{"formula": "clean β-Si3N4(10-10) slab", "xc": "PBEsol ΔSCF on r2SCAN+rVV10 geometries", "remark": "its lab check passed, but had no case like this", "binding energy E_b of the 2p3/2 level of interior silicon approximately 2 Å deep (with respect to the vacuum level, aligned to one measured peak) [eV]": 107.27, "binding energy E_b of the 1s level of interior nitrogen approximately 2 Å deep (with respect to the vacuum level, aligned to one measured peak) [eV]": 403.66}
{"formula": "monoclinic HfO2", "sg": "P21/c", "case": "Ti on Hf's site, neutral, 1e20 defects/cm³, averaged over directions", "xc": "PBEsol (partly with r2SCAN force constants) + T-matrix and Boltzmann transport", "remark": "the same calculation in r2SCAN missed its lab check; the host's anharmonic force constants fit less well than usual", "lattice thermal conductivity at 300 K with defect scattering from the mass difference only [W/m·K]": 12.4, "phonon thermal conductivity at 300 K with defect-induced force-constant changes but no mass difference [W/m·K]": 12.1}
{"formula": "tetragonal ZrO2", "case": "C interstitial defect (C_i)", "xc": "r2SCAN with HSE06 band edges", "remark": "a lower state may be missing; such peaks were too low in GaN", "emission maximum assuming radiative hole capture by a center of charge 0 [eV]": 2.21}
{"formula": "amorphous phase of In-Ga-Zn-O with 2:1:1 cation stoichiometry", "case": "In atom (bonded to 5 O; 3.94 Å from the defect) at an O vacancy (charge +2; the missing O was bonded to 1 In, 1 Ga and 2 Zn; nearest metals Zn at 1.9 Å, In at 2.4 Å, Zn at 2.8 Å, Ga at 2.8 Å and Ga at 3.6 Å)", "xc": "r2SCAN meta-GGA", "remark": "such values missed their lab check, which had only other elements; a learned potential made the glass; includes a lasting rearrangement of the glass", "¹¹⁵In NQCC (C_Q) [MHz]": 248, "EFG asymmetry parameter η": 0.33}